Simulation summary

compound, case, functional, remark, interlayer binding energy Eb per interface [meV/Å^2], electrostatic potential difference (vacuum above minus vacuum below) [mV], 2D electric polarization along the upward surface normal [pC/m]
4L-MoSe₂ in the AbA-BcB-CbC-BcB configuration, "stacking sequence read from the bottom up, capital letters denote anions", r2SCAN+rVV10, not checked against measurements, 21.99, -49.0, -0.434